DFT results

Compound & Symmetry & Method & Volume [Å³/atom] \\
\hline
HgLi$_{2}$SiSe$_{4}$ & #121 & HSE06 & 24 \\
CsAsCl$_{4}$ & #57 & r2SCAN & 34 \\